ordered Hg0.5Zn0.5Se0.5Te0.5 in R3m, No. 160, neutral antisite Hg on the Se sublattice, 28-atom cell; PBEsol; mean outward shift of the defect site's first shell of neighbours: 0.170 Å; largest shift of a host atom: 0.402 Å
CaZn2Sb2 in P-3m1, No. 164, neutral Ca monovacancy, 30-atom cell; PBEsol; mean outward shift of the defect site's first shell of neighbours: -0.126 Å; largest shift of a host atom: 0.127 Å
ordered Mg0.5Cd0.5SnO3 in R3, No. 146, neutral Mg monovacancy, 40-atom cell; PBE; mean outward shift of the defect site's first shell of neighbours: 0.133 Å; largest shift of a host atom: 0.163 Å
ordered Cd0.5Zn0.5O in P3m1, No. 156, neutral Cd monovacancy (site 2 of 3), 36-atom cell; PBEsol; mean outward shift of the defect site's first shell of neighbours: 0.113 Å; largest shift of a host atom: 0.238 Å
TiCoSi in P31m, No. 157, neutral antisite Co on the Ti sublattice, 27-atom cell; PBEsol; mean outward shift of the defect site's first shell of neighbours: -0.036 Å; largest shift of a host atom: 0.134 Å
InScO3 in R32, No. 155, neutral O monovacancy (site 1 of 2), 40-atom cell; PBE; mean outward shift of the defect site's first shell of neighbours: -0.078 Å; largest shift of a host atom: 0.314 Å
rock-salt NbC in Fm-3m, neutral C vacancy, 54-atom cell; r2SCAN; mean outward shift of the defect site's first shell of neighbours: 0.091 Å; largest shift of a host atom: 0.091 Å
Ge2SiN4 in Cc, No. 9, neutral Ge monovacancy (site 2 of 2), 28-atom cell; PBEsol; mean outward shift of the defect site's first shell of neighbours: 0.059 Å; largest shift of a host atom: 0.166 Å